Simulation summary

crystal, space group, case, functional, remark, result
FeAl, Pm-3m, "in tension along [100], other stresses relaxed", PBEsol, -, true stress σ at a tensile strain of 1% 1.86 GPa; true stress σ at a tensile strain of 2.5% 4.47 GPa; true stress σ at a tensile strain of 5% 8.30 GPa
AlCo, #221, "under a constant hydrostatic pressure of 8 GPa, in tension along [111], other stresses relaxed, stress and strain counted from the hydrostatic state", RPBE, -, true stress σ at a tensile strain of 30% 30.8 GPa; true stress σ at a tensile strain of 32.5% 30.2 GPa
O2Si, #92, "α-cristobalite structure, in tension along [110], other stresses relaxed", PBEsol, -, true stress σ at a tensile strain of 1% 0.50 GPa; true stress σ at a tensile strain of 2.5% 1.33 GPa; true stress σ at a tensile strain of 5% 2.72 GPa
Al2Pt, #225, "fluorite-type structure, in tension along [221], other stresses relaxed", RPBE, past the first instability in r2SCAN, true stress σ at a tensile strain of 12.5% 11.5 GPa; true stress σ at a tensile strain of 15% 12.7 GPa; true stress σ at a tensile strain of 17.5% 13.4 GPa; true stress σ at a tensile strain of 20% 13.9 GPa; true stress σ at a tensile strain of 22.5% 15.1 GPa; true stress σ at a tensile strain of 25% 16.1 GPa
Ti5Si3, P63/mcm, "Mn5Si3-type structure, in tension along [0001], other stresses relaxed", r2SCAN, "run without spin, though a magnetic state lies lower at the highest stress; past the first instability in r2SCAN", true stress σ at a tensile strain of 10% 19.4 GPa; true stress σ at a tensile strain of 12.5% 22.1 GPa; true stress σ at a tensile strain of 15% 23.9 GPa; true stress σ at a tensile strain of 17.5% 25.1 GPa; true stress σ at a tensile strain of 20% 25.7 GPa; true stress σ at a tensile strain of 22.5% 25.8 GPa
NNb, #225, "in tension along [211], other stresses relaxed", r2SCAN, "in r2SCAN the structure is unstable, or nearly so, even before it's strained", true stress σ at a tensile strain of 27.5% 36.0 GPa
Hf, #194, "in tension along [10-10], other stresses relaxed", RPBE, -, true stress σ at a tensile strain of 1% 1.41 GPa; true stress σ at a tensile strain of 2.5% 3.36 GPa; true stress σ at a tensile strain of 5% 6.18 GPa
Pd, #225, "in tension along [111], other stresses relaxed", PBEsol, past the first instability in r2SCAN, true stress σ at a tensile strain of 10% 16.8 GPa; true stress σ at a tensile strain of 12.5% 19.8 GPa; true stress σ at a tensile strain of 15% 22.2 GPa; true stress σ at a tensile strain of 17.5% 24.0 GPa; true stress σ at a tensile strain of 20% 25.2 GPa; true stress σ at a tensile strain of 22.5% 26.0 GPa
InP, #216, "ordered substitutional alloy with Mg occupying 1/8 of the In sites, neutral In7MgP8 cell of symmetry F-43m, in tension along [111], other stresses relaxed", r2SCAN, -, true stress σ at a tensile strain of 1% 0.84 GPa; true stress σ at a tensile strain of 2.5% 2.14 GPa; true stress σ at a tensile strain of 5% 4.41 GPa; true stress σ at a tensile strain of 7.5% 6.73 GPa; true stress σ at a tensile strain of 10% 8.92 GPa; true stress σ at a tensile strain of 12.5% 10.8 GPa
MoS2, #194, "2H polytype, in tension along [0001], other stresses relaxed", optB88-vdW, -, true stress σ at a tensile strain of 1% 0.44 GPa; true stress σ at a tensile strain of 2.5% 0.93 GPa; true stress σ at a tensile strain of 5% 1.46 GPa; true stress σ at a tensile strain of 7.5% 1.77 GPa; true stress σ at a tensile strain of 10% 1.88 GPa; true stress σ at a tensile strain of 12.5% 1.90 GPa
CaO, #225, "in tension along [111], other stresses relaxed", PBEsol, -, true stress σ at a tensile strain of 15% 29.6 GPa; true stress σ at a tensile strain of 17.5% 34.1 GPa
AlTi, #123, "L10 structure, in tension along [110], other stresses relaxed", PBEsol, past the first instability in r2SCAN, true stress σ at a tensile strain of 16.2% 9.90 GPa; true stress σ at a tensile strain of 17.5% 8.71 GPa